Computed values

zinc-blende SiGe (F-43m), at 2 GPa by GGA-PBEsol -> atomic volume 21 Å³ per atom